Computed values

| Crystal | Symmetry | System | Method | Result | expt. |
|---|---|---|---|---|---|
| NbZnLaBaO6 | P1 | -1% [001] uniaxial strain | PBEsol | cell parameter a 5.669 Å; lattice parameter b 5.670 Å; cell parameter along the c axis 5.630 Å; D_calc 6.776 g cm⁻³; mean NN distance 2.097 Å; minimum distance from Ba to its nearest neighbors 2.606 Å | - |
| Y2SrBaO5 | P-1 | -0.75% biaxial strain parallel to (001) | r²SCAN | cell parameter a 6.423 Å; lattice parameter b 6.475 Å; cell parameter along the c axis 8.211 Å; D_calc 5.376 g cm⁻³; mean NN distance 2.314 Å; minimum distance from Y to its nearest neighbors 2.207 Å | - |
| Pd5FeSb | P4/mmm | -1.5% [110] uniaxial strain | PBEsol | cell parameter a 3.884 Å; cell parameter along the c axis 7.390 Å; D_calc 10.57 g cm⁻³; mean NN distance 2.671 Å; minimum distance from Sb to its nearest neighbors 2.658 Å; distance from antimony to the furthest atom in its first coordination sphere 2.658 Å | - |
| Sn4H8N2S2 | C2/c | +2% biaxial strain parallel to (001) | r2SCAN+rVV10 | cell parameter a 14.55 Å; lattice parameter b 5.658 Å; cell parameter along the c axis 13.28 Å; D_calc 3.545 g cm⁻³; mean NN distance 1.768 Å; minimum distance from H to its nearest neighbors 1.706 Å | - |
| CoHf2N2 | I4/mmm | - | PBEsol | cell parameter a 3.125 Å; cell parameter along the c axis 11.60 Å; D_calc 13.02 g cm⁻³; mean NN distance 2.029 Å | - |
| hexagonal tantalum diboride | - | +3.6% [11-20] uniaxial strain | r²SCAN | cell parameter a 3.112 Å; cell parameter along the c axis 3.265 Å; D_calc 12.05 g cm⁻³; mean NN distance 1.985 Å; minimum distance from Ta to its nearest neighbors 2.418 Å; distance from tantalum to the furthest atom in its first coordination sphere 2.452 Å | unstrained TaB2 (P6/mmm): density 12.58 g/cm³; unstrained TaB2 (hexagonal, P6/mmm): a = 3.078 Å |
| O2BrF | Cc | at 1 GPa | HSE06+D3 | cell parameter a 8.944 Å; lattice parameter b 5.120 Å; cell parameter along the c axis 6.333 Å; D_calc 3.400 g cm⁻³; mean NN distance 1.649 Å; minimum distance from Br to its nearest neighbors 1.590 Å | - |
| AlCo3Mn5Nb3 | P3m1 | - | r²SCAN | cell parameter a 4.722 Å; cell parameter along the c axis 7.717 Å; D_calc 8.439 g cm⁻³; mean NN distance 2.452 Å | - |
| Rh2MnZr | P4/mmm | - | r²SCAN | cell parameter a 4.275 Å; cell parameter along the c axis 3.450 Å; D_calc 9.268 g cm⁻³; mean NN distance 2.747 Å | - |
| NiPdFe3Mn | Pm | - | PBEsol | cell parameter a 4.154 Å; lattice parameter b 2.738 Å; cell parameter along the c axis 6.216 Å; D_calc 9.266 g cm⁻³; mean NN distance 2.409 Å; conventional-cell β 100.8 ° | - |
| Cu3Sr | R-3m | - | r²SCAN | cell parameter a 4.174 Å; cell parameter along the c axis 15.70 Å; D_calc 5.849 g cm⁻³; mean NN distance 2.572 Å | - |
| Pd3PtMg2 | Cmmm | +1.5% biaxial strain parallel to (001) | r²SCAN | cell parameter a 4.076 Å; lattice parameter b 12.40 Å; cell parameter along the c axis 3.687 Å; D_calc 10.04 g cm⁻³; mean NN distance 2.713 Å; minimum distance from Pd to its nearest neighbors 2.676 Å | - |
| Rh6CoCuGa8 | I4/mmm | - | PBEsol | cell parameter a 4.208 Å; cell parameter along the c axis 23.79 Å; D_calc 10.23 g cm⁻³; mean NN distance 2.556 Å | - |
| Mn2Co21B6 | Fm-3m | at 1.5 GPa | r²SCAN | cell parameter a 10.39 Å; D_calc 8.365 g cm⁻³; mean NN distance 2.106 Å; minimum distance from Mn to its nearest neighbors 2.391 Å; distance from manganese to the furthest atom in its first coordination sphere 2.391 Å; volumetric change -0.684 % | - |
| BiTi2 | I4/mmm | pressurized to 2 GPa | r²SCAN | cell parameter a 4.090 Å; cell parameter along the c axis 14.33 Å; D_calc 8.441 g cm⁻³; mean NN distance 2.880 Å; minimum distance from Ti to its nearest neighbors 2.874 Å; distance from titanium to the furthest atom in its first coordination sphere 2.991 Å | - |
| SnNbS2Se2 | P-3m1 | +0.5% biaxial strain parallel to (0001) | r2SCAN+D3(BJ) | cell parameter a 3.600 Å; cell parameter along the c axis 12.04 Å; D_calc 5.330 g cm⁻³; mean NN distance 2.587 Å; minimum distance from Se to its nearest neighbors 2.619 Å; distance from selenium to the furthest atom in its first coordination sphere 2.619 Å | - |